reaction Ti(HN(CH3)2)N* → TiN* + HN(CH3)2* on N/Ti-terminated TiN(100)
functional: harmonic transition-state theory on rev-vdW-DF2
remark: this method missed its lab check on barriers
log10(k_f/s⁻¹) at 200 °C: 4.2
log10(k_f/s⁻¹) at 300 °C: 5.6
log10(k_f/s⁻¹) at 400 °C: 6.5
lg(k_rev/s⁻¹) at 300 °C, site-normalised, unit coverages: 9.0

gas-phase reaction cyclo[C(C(CH2)(CH3))CHCHC(CH3)CHCH] → cyclo[C(C(CH2)2)CHCHC(CH3)CHCH] + H
functional: a collision-limit estimate on r2SCAN-D4//PBE0-D3(BJ) with Lindemann falloff
remark: not checked against measurements
log k upper limit (base 10, k in s⁻¹) at 300 °C and 100 Pa N₂: -14.8

hydrogenated amorphous silicon, with 10% H (modelled as H12Si108), one Ne atom, at one cell's lowest site, centred 2.9 Å from the nearest atom of the undisturbed glass, closest contact Ne to Si 2.96 Å
functional: r2SCAN+rVV10
remark: not checked against measurements; a learned potential made the glass
gas insertion energy E_ins (w.r.t. the free gas, negative for binding): 0.08 eV
ZPE term in the dissolution energy: 0.02 eV

amorphous In-Ga-Zn oxide (In:Ga:Zn = 1:1:4), Zn atom (neighbours O at 1.95, 1.98, 2.08 and 2.18 Å; H at 1.73 Å; nearest metal Zn at 3.06 Å; 1.73 Å from the defect) at interstitial H (charge 0; as H on metal; nearest metals Zn at 1.7 Å, Zn at 2.0 Å, Zn at 3.0 Å, Zn at 3.2 Å and In at 3.3 Å)
functional: DFT (r2SCAN)
remark: a learned potential made the glass; the structure isn't a minimum in HSE06; this form is never the stable one in HSE06
integrated s spin density within the atom's PAW sphere: -0.014 electrons
n_p↑ − n_p↓ within the atomic PAW sphere: 0.012 electrons
d-projected spin population within the atomic PAW sphere: 0.082 electrons

low-density amorphous structure of InGaZnO₄ at 5.24 grams per cubic centimetre, Zn atom (bonded to 4 O; 1.81 Å from the defect) at an O vacancy (charge +2; the missing O was bonded to 2 Ga and 2 Zn; nearest metals Zn at 1.8 Å, Zn at 2.5 Å, Ga at 2.5 Å, Ga at 2.6 Å and Zn at 3.5 Å)
functional: DFT (r2SCAN)
remark: such values missed their lab check; a learned potential made the glass; includes a lasting rearrangement of the glass
zinc-67 quadrupolar coupling C_Q: 23.1 MHz
η (EFG): 0.08

the reaction SiI4* → SiI3* + I* on Si-terminated tetragonal MoSi2(112) precovered with 7.3 Si per nm², 1.24 nm² cell
functional: harmonic transition-state theory on RPBE//rev-vdW-DF2
remark: the search may have missed a lower arrangement of the layer; the reactant is unbound in this method, so this means little
log10(k_f/s⁻¹) at 200 °C: 6.8
log10(k_f/s⁻¹) at 300 °C: 7.8
log10(k_f/s⁻¹) at 400 °C: 8.6

amorphous SiO2 with 4.1 OH per nm², reaction O-H* + Hf(MeCp)2Me(OMe) → O-Hf(MeCp)2Me* + MeOH (Hf(MeCp)2Me(OMe) = methoxo(methyl)bis(methylcyclopentadienyl)hafnium) at a full inhibitor layer of (dimethylamino)trimethylsilane (bound by SiMe3(NMe2) + H* → SiC3H9* + C2H7N; 2.8 per nm²), 1.45 nm² cell, gas at 10 Pa
functional: transition-state theory on optB88-vdW//r2SCAN+rVV10
remark: not checked against measurements; a higher saddle may lie on the way; one patch of a glass that a learned potential made; the slab has a lower form; with estimated vibrations
k_B T² d ln k/dT for the reaction from the adsorbed state at 250 °C: 3.15 eV
log10 of the rate constant from the adsorbed state in s⁻¹ at 250 °C: -20.2
lg of the reactive collision probability at the surface at 250 °C: -30.7

a-InGaZnO (In:Ga:Zn = 2:1:1), O atom (bonded to 2 In, 1 Ga and 1 Zn at 1.85 to 2.41 Å), non-defective cell, melt-quench realization 3
functional: HSE06 on r2SCAN geometries
remark: such values missed their lab check; a learned potential made the glass
¹⁷O C_Q: -3.13 MHz

TiCl₄ on the clean diamond(100)-(2×1) surface with symmetric dimers, 0.99 intact molecules per nm²
functional: r2SCAN+rVV10
remark: partly dissociated, with a bond stretched by over 18%
q_ads (Bader, net): 0.20 e
ΔE_vac on adsorption: 0.13 eV

the reaction COH* → OH* + C* on Si-terminated NiSi2(111)
functional: rev-vdW-DF2
remark: not checked against measurements
ΔE_rxn (species adsorbed separately): -0.82 eV

Si2N2O (space group Cmc21), Cu on Si's site, charge -2, spin 1/2, about C1 symmetry, nucleus: Si with 1 O at 1.63 Å and 3 N at 1.65 to 1.74 Å, 2.98 Å from the atom with the most spin
functional: r2SCAN on HSE06 geometries
∫(ρ↑ − ρ↓) dV over the atom's Voronoi cell: 0.003 electrons

rutile SnO₂ (331)[11̄0] symmetric tilt grain boundary
functional: DFT (r2SCAN)
remark: a lower structure may exist
site-to-nucleus distance of the largest interstitial site: 2.38 Å

monolayer In₂S₃ in the α-In₂Se₃ structure, at +2% biaxial strain, in a form that is polar, but stacked as AbBaC, on the polar form's lattice
functional: DFT (r2SCAN)
remark: not checked against measurements
energy relative to the polar form: 3.30 meV per 5-atom cell

O-covered Mo(110) (0.50 ML, threefold sites, 2×1), surface Mo atom (bonded to O and 10 Mo, and to F of the adsorbate; 1.1 Å below the adsorbate-free surface's top heavy atom; one of 4 alike) beside reacted SF6 (split into F3S (on O) and 3 × F (on Mo)), surface coverage 0.89 nm⁻²
functional: RPBE ΔSCF on r2SCAN+rVV10 geometries
remark: its lab check passed, but had no case like this; other products may be lower
Mo 3d5/2 binding energy (referenced to the Fermi level, calibrated to one measured line): 228.28 eV
XPS chemical shift of Mo 3d5/2 from the substrate component: 0.38 eV

rocksalt magnesium oxide, Zn in an interstitial position, defect charge +2, carrier-phonon scattering not included
functional: PBEsol (partly with r2SCAN force constants) + T-matrix and Boltzmann transport
remark: the same calculation in r2SCAN missed its lab check on dopants that give free carriers; the defect's scattering is probably a little low
lattice thermal conductivity at 300 K for a defect concentration of 1 × 10¹⁷ cm⁻³: 54.2 W m-1 K-1
lattice thermal conductivity at 300 K for a defect concentration of 1 × 10¹⁸ cm⁻³: 53.5 W m-1 K-1
lattice thermal conductivity κ_l (300 K, 1e19 defects/cm³): 48.8 W m-1 K-1
phononic thermal conductivity at 300 K with 1 × 10²⁰ defects per cubic centimeter: 31.0 W m-1 K-1
lattice thermal conductivity κ_L (300 K, 1e21 defects/cm³): 11.6 W m-1 K-1

a-In-Zn-O (cation ratio In:Zn = 5:1), O atom (bonded to 3 In; to 4 In without the defect; 2.68 Å from the defect) at interstitial H (charge -1; as a hydroxyl; nearest metals In at 2.4 Å, In at 2.7 Å, In at 2.7 Å, In at 2.7 Å and In at 2.8 Å)
functional: DFT (r2SCAN)
remark: such values missed their lab check; a learned potential made the glass; it may ionize in a larger cell; metals trap two of the electrons, and in HSE06 such forms are almost never as stable as charge +1
¹⁷O C_Q: 4.11 MHz
η (EFG): 0.11

SiO₂ (amorphous, Si:OH = 6:1, model formula Si₃₆O₇₅H₆), reaction Si-O + HCl → Si-Cl + H-O of one molecule with one Si-O bond, single 1.64 Å bond picked for low TS energy, attacked Si 4-fold coordinated by O, leaving O 2-fold coordinated by Si, bond angle at that O 125°
functional: PBE0-D3(BJ) on r2SCAN+rVV10 geometries
remark: barely checked against measurements; the glass is a bond-switching model; probably about 0.2 eV too low, to judge by coupled cluster on molecules; the highest of 2 saddles; a higher saddle may lie on the way
reaction barrier measured from the free molecule and the empty glass: 0.68 eV
E_act with respect to the molecule's most favorable state next to the bond: 1.11 eV

Pd/Si-terminated Fe2P-type Pd2Si(0001) with one adsorbed H atom per cell, cut with its top layer 1.75 Å above the next (Pd/Si) layer, termination variant 1, 145 Å² surface cell
functional: PBEsol + Boltzmann transport
remark: the same calculation in r2SCAN missed its lab check on pure metals
1 - p (0 for a specular surface): 0.226
Δρ·d per surface, thick-film limit: 11.71 μΩ cm nm
defect cross-section for diffuse scattering: 23.9 Å²
surface-defect resistivity increase times thickness, referred to the clean surface, per 1 nm⁻² of defects: 12.38 μΩ cm nm

O_Ta defect 0.8 Å beneath the Si-terminated (101̄2) surface of TaSi₂, O shifts off the site during geometry optimization
functional: BEEF-vdW on rescaled rev-vdW-DF2 geometries
remark: the same calculation in rev-vdW-DF2 missed its lab check on pure metals; a host atom moved far off its site; metastable, as a structure with a displaced host atom lies lower
E_sub (O from H₂O(g) − H₂(g), Ta to Ta(s)): 1.72 eV
segregation energy E_seg with respect to the same type of site at a depth of 4.2 Å (negative if this site is favoured): -2.51 eV

Cl_Si defect 0.4 Å beneath the Sc-terminated (010) surface of ScSi, axes c < a < b, Cl relaxes off the site
functional: rev-vdW-DF2
remark: this method missed its lab check on pure metals
substitution energy ΔE_sub (Cl source: HCl gas minus 0.5 H₂, Si sink: solid Si): -1.13 eV

hydroxylated (1̄11) surface of monoclinic HfO₂ with 2.3 terminal OH/nm² and 2.3 bridging OH/nm², band of the bend of OH bonded to two Hf (the lower in wavenumber of 2 such; one mode per cell) at the reacting site before the step OH* + CF3COOH → O2CCF3* + H2O, simulation cell of 1.3 nm²
functional: DFT-PBEsol
remark: such values missed their lab check in r2SCAN+rVV10
ω_harm: 1022 cm-1

Mo(NH₂)F₃* → Mo(NH₂)F₂* + F* on the Mo/N-terminated β-Mo₂N(001) surface
functional: r2SCAN+rVV10//rev-vdW-DF2
remark: the same calculation in rev-vdW-DF2 missed its lab check; may include the slab's own magnetism; an earlier saddle may be higher
activation energy from the adsorbed reactant: 1.16 eV

hydrogenated amorphous silicon carbonitride (SiCN:H) with 39% H (modelled as Si36N22C28H54), reaction Si-N + H2O → Si-OH + H-N of one molecule with one Si-N bond, at one 1.77 Å bond picked for a low transition state, with the attacked Si bonded to 2 N and 2 C, and the leaving N to 1 H and 2 Si at angles of 116° and 118° to the bond
functional: transition-state theory on r2SCAN+rVV10
remark: not checked against measurements; the glass is a bond-switching model; leaves out any barrier to the bond's final parting; no tunnelling or back reaction
log10 of the frequency factor in s⁻¹ at 900 °C, zero-point term included: 11.3

abstraction GeCl₄(g) + SiH₃(g) → GeCl₃(g) + SiH₃Cl(g)
functional: ωB97M-V//ωB97X-D3(BJ)
transmission coefficient κ (Eckart tunneling, highest TS, 100 °C): 1.1
transmission coefficient κ (Eckart tunneling, highest TS, 200 °C): 1.1
transmission coefficient κ (Eckart tunneling, highest TS, 300 °C): 1
transmission coefficient κ (Eckart tunneling, highest TS, 400 °C): 1